Calculated properties

Compound & Symmetry & Theory & Remark & Formation energy from the elements [eV atom⁻¹] \\
\hline
Li3Ag2F5 & Immm & r2SCAN & doubtful: it includes the strain energy of another functional's geometry & -2.32 \\
zinc tin oxide (ZnSn₃O₄) & No. 99 & MACE-MPA-0 (machine-learned potential) & doubtful: it includes the strain energy of another functional's geometry & -1.34 \\